Calculated properties

one F adatom on unsupported puckered single-layer SnS by dielectric-dependent range-separated hybrid r2SCAN → ground-state charge for electron chemical potential at midgap -1 e, q_max (stable charge states) 1 e, lowest stable charge state -1 e
gas-phase reaction Ni(C2Me2)(CO)3 → Ni(CO)3 + butyne, C2Me2: 2-butyne, butyne: 2-butyne by r2SCAN-D4//PBE0-D3(BJ) (remark: this method missed its lab check) → bond dissociation enthalpy (BDE) at 298 K 75.8 kJ/mol
wurtzite beryllium oxide, Be-site vacancy paired with an O-site vacancy, charge 0, atom: Be with 4 O at 1.56 to 1.70 Å, 2.6 Å from the defect by r²SCAN → ground-state q_Bader(Be) 1.72 e, Be Bader charge variation ΔQ with respect to the perfect lattice 0.00 e
GaN(0001) with H background coverage around the reaction site, reaction AlCl3(g) + NH2* → NH(AlCl2)* + HCl(g) (exchange with a surface group; the two bonds swap partners) at a surface Ga atom, H on three top atoms in four, a neighbouring Ga bears H, 1.05 nm² cell by r2SCAN+rVV10 (remark: the surface rearranged as it relaxed) → interatomic distance of the newly created Al-N bond in the reaction product 1.76 Å
m-hafnia, Sc substituting for Hf paired with H at an interstitial site, net spin 1 μB at charge -1 and 0 μB at charge -2 by HISS (remark: one charge is never the lowest (negative U); the pair isn't bound at some charges; the host also self-traps holes; such values missed their lab check) → vertical luminescence energy for valence-band hole capture, initial defect charge -2 1.63 eV
SiO2 (amorphous, 4.1 surface OH per nm²), N atom (in C8H25N4Sn; bonded to H, 2 C and Sn) of reacted Sn(NMe2)4 (turned into C8H25N4Sn (with H from the slab, on O)), coverage 0.69 per nm² by PBEsol ΔSCF on r2SCAN+rVV10 geometries (remark: not checked against measurements; one small patch, and a learned potential made the glass; the surface is metastable, as it has a lower form; other products may be lower) → N 1s core-level shift relative to N bonded to 2 C and Sn in gas-phase Sn(NMe2)4 2.28 eV
gaseous BCl2(OSiMe3), name: dichloro(trimethylsiloxy)borane by ωB97M-V//ωB97X-D3(BJ) (remark: not checked against measurements) → vertical IP 10.74 eV, adiabatic ionisation potential (AIP) 9.72 eV
bare Cu(111), reaction Ru(tmm)(CO)3 → Ru(tmm)(CO)2* + CO* (Ru(tmm)(CO)3 = tricarbonyl(trimethylenemethane)ruthenium) at a full inhibitor layer of benzenethiol (bound by PhSH → C6H5S* + ½ H2; 5.4 per nm²), less one molecule per cell,, 1.48 nm² cell by optB88-vdW//r2SCAN+rVV10 (remark: not checked against measurements; the inhibitors move aside, over an unknown barrier) → reaction energy to the adsorbed products, relative to the separated reactants 3.45 eV
otherwise clean Si(001) surface in its 2×1 reconstruction under −3.0% in-plane strain, reaction SiH2Cl* → SiHCl* + H* (decomposition of an adsorbed fragment; the group's H moves to a surface Si atom that is two bonds from its site, and its Si atom bonds to a surface Si atom that is two bonds from its site) at the two atoms of one dimer (Si-SiH2Cl and Si-Cl), 2.22 nm² cell by HSE06-D3(BJ)//r2SCAN+rVV10 (remark: not checked against measurements) → reaction energy to the product at the most stable site found -0.84 eV
amorphous oxide of In and Zn in the atomic ratio 2:1, In atom (neighbours O at 2.17, 2.17, 2.21, 2.21, 2.32 and 2.33 Å; H at 2.30 Å; nearest metal Zn at 3.21 Å; 2.3 Å from the defect) at interstitial H (charge 0; as H on metal; nearest metals Zn at 1.7 Å, In at 2.3 Å, Zn at 2.4 Å, Zn at 2.6 Å and In at 3.2 Å) by LAK on r2SCAN geometries (remark: a learned potential made the glass; the structure isn't a minimum in HSE06; the isotropic part lacks core polarization; this form is never the stable one in HSE06) → isotropic part of the ¹¹⁵In hyperfine tensor -96.0 MHz, ¹¹⁵In hyperfine coupling tensor principal component (smallest in magnitude) -87.0 MHz, intermediate-magnitude principal value of the ¹¹⁵In hyperfine tensor -100 MHz, strongest principal hyperfine coupling to the indium-115 nucleus -102 MHz
parallel-stacked bilayer MoS2 in AbA BcB registry, at -4% biaxial strain, sites lettered from the bottom, anions in capitals by HSE06 on r2SCAN+rVV10 geometries (remark: not checked against measurements) → ΔEVB at K (two highest valence bands) 41 meV, average electrostatic potential at the top-layer atoms relative to the bottom-layer atoms -36.3 mV
amorphous In_2Ga_1Zn_2O_x by r²SCAN (remark: a learned potential made the glass; not checked against measurements) → average electron effective mass 0.219 m_e
the reaction CH3C(O)CHC(CH2)O* → CH3CCHC(CH2)O* + O* on Mo(321) by harmonic transition-state theory on optB88-vdW//rev-vdW-DF2 (remark: the same calculation in rev-vdW-DF2 missed its lab check on barriers) → log10(k1/s⁻¹), forward step, T = 200 °C 6.2, log10(k1/s⁻¹), forward step, T = 300 °C 7.4, log10(k1/s⁻¹), forward step, T = 400 °C 8.2, 300 °C reverse rate constant per site at unit coverages, log10(k/s⁻¹) -4.0
25% Zr-substituted polar orthorhombic HfO2 (Pca21) with layer-by-layer dopant filling of adjacent cation planes normal to b, stress-free, Hf24Zr8O64 cell, uniform polarization reversal through the tetragonal structure by LDA (remark: not checked against measurements) → polarization switching barrier 67.7 meV per formula unit, reaction energy of polarization switching, E_final − E_initial, without dopant rearrangement -0.1 meV per formula unit, spontaneous polarization Ps (half the switched charge along c) 56.8 μC/cm2
Nb on Pt's site in free-standing monolayer 1T-PtSe2 by rev-vdW-DF2 (remark: such values missed their lab check) → (0/+1) level relative to the valence band maximum 0.60 eV, (0/+1) level's depth below the conduction band minimum 0.70 eV, (+1/0) charge transition level relative to the vacuum level -5.26 eV, (-1/0) level relative to the valence band maximum 1.51 eV, (-1/0) level's depth below the conduction band minimum -0.21 eV, (0/-1) charge transition level relative to the vacuum level -4.35 eV
bond-breaking step that turns adsorbed CH3C(CH3)NCH into adsorbed CH3C(CH3)NC plus hydrogen adatom on Ni/Si-terminated NiSi(111) by harmonic transition-state theory on r2SCAN+rVV10//rev-vdW-DF2 (remark: the same calculation in rev-vdW-DF2 missed its lab check on barriers) → log10(k1/s⁻¹), forward step, T = 200 °C 1.0, log10(k1/s⁻¹), forward step, T = 300 °C 3.0, log10(k1/s⁻¹), forward step, T = 400 °C 4.4, 300 °C reverse rate constant per site at unit coverages, log10(k/s⁻¹) 2.4
zinc-blende boron phosphide, F at an interstitial site, with the pure elements as reservoirs by r2SCAN with HSE06 band edges (remark: a lower state may be missing; not checked against measurements) → ΔHf (EF = E_VBM + Eg/2) 1.52 eV, energetically most favorable charge state, Fermi level halfway between VBM and CBM 1 e
the product complex of the gas-phase ligand exchange Co(CH2CHCH2)(CO)3 + BH3 → CoH(CO)3 + BH2CH2CHCH2, singlet by PBE0-D3(BJ)//ωB97X-D3(BJ) (remark: not checked against measurements) → relative enthalpy at 298 K (vs. separated reactants) -73.0 kJ/mol
the gas-phase dissociation PtI⁻ → Pt + I⁻ by ωB97M-V//ωB97X-D3(BJ) (remark: not checked against measurements; includes a large, rough spin-orbit shift; a ground state's spin is unsure) → dissociation energy D_0 1.65 eV
gaseous Si(NH3)⁻, quartet, in loosely held pieces, anion of: amminesilicon by r2SCAN-D4//ωB97X-D3(BJ) (remark: the doublet is spin-contaminated, so the true gap may differ much) → electronic energy of the doublet relative to the quartet 0.34 eV
clean CoSi2(111) surface with Si–Co–Si trilayer termination, N atom (bonded to 2 C, and to Si of the surface) of intact adsorbed pyridine, coverage 0.91 per nm² by RPBE ΔSCF on r2SCAN+rVV10 geometries (remark: not checked against measurements) → core-level N 1s binding-energy shift (relative to N bonded to 2 C in gaseous pyridine, after adding the adsorbate-free surface's work function) 0.21 eV
amorphous InGaZnO_x (In/Ga/Zn molar ratio 1/2/1), Ga atom (with a share of the trapped electrons; neighbours O at 1.90, 1.90 and 1.91 Å; nearest metal In at 2.68 Å; 1.75 Å from the defect) at an O vacancy holding one H (charge -1; as H on metal; the missing O was bonded to 1 In and 2 Ga; nearest metals In at 1.6 Å, Ga at 1.7 Å, Ga at 2.0 Å, Zn at 3.4 Å and In at 3.8 Å) by LAK on r2SCAN geometries (remark: such values missed their lab check; a learned potential made the glass; metals trap two of the electrons, and in HSE06 such forms are almost never as stable as charge +1; the sign means little, as η is near 1) → ⁷¹Ga quadrupolar coupling constant C_Q 9.7 MHz, EFG asymmetry parameter η 0.97
Si(OH)3–CH3 + HF (aqueous Si–C cleavage, low-k organosilicate cluster model), 3 further explicit waters, etchant at 1 mol/L, associative path by ωB97M-V/C-PCM//B3LYP-D4 (remark: this method missed its lab check) → reactant-complex free energy at 25 °C, referenced to the free reactants 18.7 kJ/mol, ΔG_TS1 referenced to the separate reactants (Si–F bond making and H transfer, T = 25 °C) 77.7 kJ/mol, relative Gibbs energy of the intermediate adduct (25 °C, separated reactants taken as zero) 70.7 kJ/mol, Gibbs free energy of TS2 (Si–C bond cleavage with 2 H transfers) relative to the separated reactants at 25 °C 165.1 kJ/mol, product-complex free energy at 25 °C, referenced to the free reactants -89.1 kJ/mol
the aqueous cleavage of the Si-O bond of Si(OH)3-OSi(OH)3 (a cluster model of SiO2) by water (helped by F⁻), 3 further explicit waters, etchant at 1 mol/L, associative path by ωB97M-V/SMD//B3LYP-D4 (remark: this method missed its lab check; the change with temperature is unreliable) → Δ‡G at 80 °C (greatest increase from the reactants or any preceding local minimum) 71.8 kJ/mol, base-10 logarithm of the per-bond Eyring rate in s⁻¹ at 80 °C and an etchant concentration of 1 mol L⁻¹ 2.3
fluorinated β-Ga2O3(010), with 11.6 F per nm², ligand transfer F* + GaCl3 → Cl* + GaFCl2, which hands Cl to a top Ga atom (originally bonded to 3 F and 2 O), 1.37 nm² cell by r2SCAN+rVV10 (remark: not checked against measurements; the ligand ends on another atom; the surface is metastable, as it has a lower form) → overall reaction energy, separated reactants to separated products 0.02 eV, energy of the desorbed gaseous product relative to its adsorbed state 1.56 eV
TaC (Fm-3m), interstitial O, most stable site, O next to 1 C, O taken from O2 gas by r²SCAN (remark: not checked against measurements) → E_sol (no ZPE) 1.99 eV, solution energy E_sol including zero-point energy 2.06 eV
amorphous InGaZnO4, O atom (bonded to 2 In and 1 Ga; 3.77 Å from the defect) at an O vacancy holding one H (charge -1; as H on metal; the missing O was bonded to 2 Ga and 1 Zn; nearest metals Zn at 1.6 Å, Ga at 1.8 Å, Ga at 1.9 Å, Zn at 3.2 Å and In at 3.3 Å) by HSE06 on r2SCAN geometries (remark: such values missed their lab check; a learned potential made the glass; it may ionize in a larger cell; metals trap two of the electrons, and in HSE06 such forms are almost never as stable as charge +1) → C_Q(¹⁷O) 5.37 MHz
InGaZnO4:Sb (R3m, 25% substitution on the Zn site, [Sb] = 3.1×10²¹ cm⁻³), crystal with Ga and Zn in separate layers, periodic array of neutral dopants, at the undoped r2SCAN lattice, site symmetry m, no spin-orbit coupling by LAK on r2SCAN geometries (remark: not checked against measurements; its carriers are neither clearly free nor bound; the valence band edge is ill-defined) → shift of the lowest VBM sublevel (doped − undoped) -0.804 eV, lowest-sublevel spectral weight of the split valence band edge Ev 8 %, dopant-induced energy shift of the second-lowest-lying state split from the valence-band edge -0.451 eV, spectral weight in the next-to-lowest level arising from valence band edge splitting 45 %
germanium (Ge), K substitutional by G₀W₀@r2SCAN + r2SCAN relaxation energies (remark: an unsure finite-size correction; a charge may not be stable; not converged with the cell's size; spin-orbit coupling matters here, and is left out; not checked against measurements) → (-2/-1) level relative to the valence band maximum 0.65 eV, (-3/-2) level relative to the valence band maximum 0.82 eV
gaseous Ru(EtCp)F by ωB97X-D3(BJ) → dipole moment 3.75 D
Cl-loss channel forming RuBr2⁻ in DEA to gaseous RuClBr2 by PBE0-D3(BJ)//ωB97X-D3(BJ) (remark: not checked against measurements) → thermochemical threshold at 0 K -0.06 eV
reaction SiOCH(CH2N(CH3)2)(CH3)* → dmap* + Si* on Ni(111), dmap: 1-dimethylamino-2-propoxide by harmonic transition-state theory on optB88-vdW//rev-vdW-DF2 (remark: the same calculation in rev-vdW-DF2 missed its lab check on barriers) → log10(k1/s⁻¹), forward step, T = 200 °C 1.8, log10(k1/s⁻¹), forward step, T = 300 °C 3.7, log10(k1/s⁻¹), forward step, T = 400 °C 5.1, 300 °C reverse rate constant per site at unit coverages, log10(k/s⁻¹) 7.5